DFT results

compound & symmetry & system & functional & remark & result & lab value \\
\hline
magnesium hydride (MgH$_2$) & Cmce & - & HSE06+D3 & - & calculated minimum direct band gap 4.59 eV; theoretical density 1.41 g cm⁻³; decomposition energy ΔE$_d$ (compound minus competing phases) 86 meV atom⁻¹ & MgH2 (tetragonal, P42/mnm): density 1.45 g/cm³ (298 K) \\
Cu$_2$BeSiSe$_4$ & I-4 & - & r2SCAN & - & high-frequency dielectric constant ε$_∞$ (r2SCAN) 7.95 & - \\
KBeZn$_{12}$ & Fm-3c & spin-orbit: if heavy & r2SCAN & - & lowest principal value of ρ$_e$-ph at room temperature from r2SCAN with any correction for spin-orbit interaction 14.67 uOhm cm; ratio of worst-direction to best-direction resistivity in r2SCAN, after any SOC correction 1.00; phonon contribution to the resistivity at 77 K from Ziman's formula with the r2SCAN functional and any spin-orbit coupling (SOC) correction 2.29 uOhm cm; temperature coefficient of the phonon-limited resistivity at room temperature (r2SCAN, with any spin-orbit correction) 0.365 % per K; electron transport relaxation time τ$_{tr}$ at room temperature (Drude model, r2SCAN, incl. any SOC correction) 28.0 fs; ħω_p (r2SCAN, incl. any SOC correction) 3.45 eV & - \\
La2GaAlO6 & R-3 & (10-14) surface & r2SCAN & - & E$_{vac}$ − E$_{VBM}$ 6.40 eV & - \\
Cs$_2$AgNbTe$_4$ & P-1 & - & r²SCAN+rVV10 & - & V/N 39.4 Å³/atom & - \\
arsenic pentaselenide (As$_2$Se$_5$) & Fdd2 & - & HSE06 & - & calculated band gap 2.39 eV & - \\
Bi2GaAsTe6 & P3m1 & - & Boltzmann equation in r²SCAN+rVV10 & - & mean phonon Γ/ω at room temperature (r2SCAN BTE) 11.88 % & - \\
Cu14ZnSi4 & I-42d & (101) surface & r2SCAN & - & specific surface energy 1.52 J/m2 & - \\
Tm$_2$O$_2$(O$_2$) & C2/m & - & r2SCAN & 4f levels left out & calculated band gap 4.51 eV & - \\
Cu2S & P43212 & temperature: 600, bands: hse06, carriers: holes, doping: 19 & r²SCAN's bands fitted to HSE06's (with spin-orbit coupling) & - & bandgap of the input band structure (HSE06 with SOC) 1.46 eV & - \\
r-BN & R3m & - & HSE06 with spin-orbit coupling where it matters, averaged at 300 K & - & direction-averaged hole mass from HSE06 0.90 mₑ & - \\
Tl5SrTiVS8 & P21 & (101) surface & r²SCAN+rVV10 & - & specific surface energy 0.27 J/m2 & - \\
TlPbZrTaO6 & R3m & (11-20) surface & r2SCAN & - & specific surface energy 0.94 J/m2 & - \\
bismuth scandate (BiScO$_3$) & R3c & (11-23)-oriented surface & r2SCAN & - & specific surface energy 1.09 J/m2 & - \\
ordered PbHf$_{0.5}$Ti$_{0.5}$O$_3$ & P2$_1$/c & - & r2SCAN & - & shear modulus μ 78 GPa; Young's modulus (Y) 192 GPa & - \\
ZnGa$_4$Se$_5$ & Cmcm & - & r2SCAN & - & calculated Kane energy at the minimum direct band gap 2.27 eV & - \\